{"compound": "VWRh6", "space_group": "No. 123", "method": "HSE06", "average volume per atom [Å³/atom]": 13.5}
{"compound": "CuInSi2O6", "space_group": "No. 155", "method": "SevenNet-0 (machine-learned potential)", "remark": "without LO-TO splitting", "highest-frequency Γ mode without LO–TO splitting [cm-1]": 817}